{"compound": "Cd3Hg2ZnTe6", "space_group": "Pm", "system": "Te_{i}^0 defect, 24 atoms per supercell, pure elements as reference", "method": "SCAN+rVV10", "remark": "doubtful: it includes the strain energy of another functional's geometry", "formation energy [eV]": 1.04}
{"compound": "InAlBSb3", "space_group": "Cm", "system": "(010) surface, 4.2 Å film", "method": "DFT (PBEsol)", "calculated band gap Eg [eV]": 1.10}
{"compound": "HgZnO2 (10-10)", "space_group": "R-3m", "system": "film thickness 3.7 Å", "method": "DFT-LDA", "work function φ [eV]": 4.77}
{"compound": "Mg3Pd2Au4Zn3", "space_group": "Imm2", "method": "DFT (PBEsol)", "volume per atom [Å3/atom]": 15.6}